First-principles data

According to DFT-PBE, orthorhombic Ga2SeS2 (Imm2) has a crystal density of 3.93 g/cm³ and a cohesive energy of 3.43 eV per atom.
At the DFT-r2SCAN level, cubic Li2MgSi (F-43m) shows a crystal density of 1.71 g/cm³ and a cohesive energy of 2.65 eV per atom.
According to DFT-HSE06, rhombohedral CaBi2Te4 (R-3m) has a computed smallest direct gap of 0.95 eV.
At the the RPA on the volume (on PBEsol's orbitals) level, triclinic Li3RhO3 (P-1) shows a V0 (RPA) of 8.91 Å³/atom.
At the r2SCAN+rVV10 level, Tl4SnS4 (P-421c) shows a magnetic moment of 0.0 Bohr magnetons per atom.
At the DFT-r2SCAN level, elpasolite (dipotassium sodium aluminum hexafluoride) shows a crystal density of 3.04 g/cm³, an energy relative to competing phases of -47 meV/atom and a cohesive energy of 4.64 eV per atom. When it is measured, the density is 3.002 g/cm³ (elpasolite, calculated from X-ray cell).
At the r2SCAN+D4 level, tetragonal Th2RhAuBi2 (P-4m2) shows a crystal density of 11.83 g/cm³, an energy relative to competing phases of 120 meV/atom and an electronic density of states at the Fermi level N(EF) of 0.31 per eV per atom.
According to DFT-r2SCAN, tetragonal Fe3Ni4As4 (P4mm) has a formation energy from the elements of -0.1 eV per atom.
At the r2SCAN+rVV10 level, hexagonal AgRuF7 (P63mc) shows a crystal density of 3.84 g/cm³, an energy relative to competing phases of 48 meV/atom and a cohesive energy of 3.51 eV per atom.
According to DFT-r2SCAN, Mg2NiH4 (C2/c) has a magnetic moment of 0.0 Bohr magnetons per atom.
According to DFT-r2SCAN, LaBiIrO6 (P-1) has a formation energy from the elements of -1.7 eV per atom.
At the DFT-r2SCAN level, triclinic Be3P4O13 (P1) shows a r2SCAN high-frequency relative permittivity of 2.32.
According to r2SCAN+rVV10, monoclinic Li7Ca2N (P2/m) has a crystal density of 1.07 g/cm³, an energy relative to competing phases of 22 meV/atom, a cohesive energy of 2.31 eV per atom and an electronic density of states at the Fermi level N(EF) of 0.39 per eV per atom.
At the r2SCAN+U level, tetragonal LiSr2NiO4 (I4/mmm) shows a mass loss as O2 in the first decomposition step of 2.6 %.
According to DFT-HSE06, double perovskite Ba2YSbO6 (Fm-3m) has a computed smallest direct gap of 5.83 eV, a crystal density of 6.48 g/cm³ and an energy relative to competing phases of -95 meV/atom.
According to DFT-r2SCAN, VRe2B (Cmcm) has a magnetic moment of 0.0 Bohr magnetons per atom.
According to DFT-r2SCAN, monoclinic sodium lutetium sulfide (NaLuS2) (C2/m) has a formation energy from the elements of -2.1 eV per atom.
At the DD-r2SCANH with spin-orbit coupling level, rhombohedral barium magnesium carbonate (BaMg(CO3)2) (R-3c) shows a DD-r²SCANH direct–fundamental gap difference Eg,dir − Eg of 0.00 eV.
At the r2SCAN+rVV10 level, TlAgSe (P4/nmm) shows a crystal density of 8.67 g/cm³ and a cohesive energy of 3.04 eV per atom. In experiments on TlAgSe (TiNiSi type, Pnma), the density is 8.93 g/cm³ (X-ray diffraction).
At the DFT-PBE level, rhombohedral CsH4IF4 (R3) shows a crystal density of 2.38 g/cm³, an energy relative to competing phases of 22 meV/atom and a cohesive energy of 3.14 eV per atom.
According to DFT-r2SCAN, tetragonal RbUBe4P4 (P4/mmm) has a magnetic moment of 0.0 Bohr magnetons per atom.
At the DFT-r2SCAN level, LaTiO2N (Imma) shows a mean atomic volume of 12 Å³/atom.
According to DFT-r2SCAN, CoPdHg8 (Pm-3m) has a crystal density of 12.28 g/cm³, an energy relative to competing phases of 75 meV/atom, a cohesive energy of 1.24 eV per atom and an electronic density of states at the Fermi level N(EF) of 0.41 per eV per atom.
According to r2SCAN+rVV10, CsVMnAs2 (Cccm) has a computed smallest direct gap of 0.43 eV.